formula, case, functional, trap level Et − Ev (0/−1) [eV], trap depth Ec − Et (0/−1) [eV]
epsilon-GaSe, "substitutional Sb impurity at the Se site (Sb_Se), 2i site at (2/3, 1/3, 0.15)", r2SCAN+rVV10 with HSE06 band edges, 0.21, 1.63